Computed values

PET-OMAD-S (machine-learned potential) predicts that tetragonal ZrGaCd₂ [I4/mmm, No. 139] (keeping the ZrGaTl₂ lattice) has a frequency of the lowest Γ-point optical mode (negative values denote imaginary frequencies) of 53.83 cm⁻¹. r2SCAN+D3(BJ) gives monoclinic SbS₂ [C2/m, No. 12] a frequency of the lowest Γ-point optical mode (negative values denote imaginary frequencies) of 45.38 cm⁻¹. DFT-PBEsol gives hexagonal TaNi₅ [P6̄2m, No. 189] a frequency of the lowest Γ-point optical mode (negative values denote imaginary frequencies) of 142.9 cm⁻¹. DFT-PBEsol predicts that trigonal Mg₅ZnS₂Te₄ [P3m1, No. 156] (under biaxial strain of +2.4% in the (0001) plane, other dimensions fixed) has a frequency of the lowest Γ-point optical mode (negative values denote imaginary frequencies) of 24.10 cm⁻¹.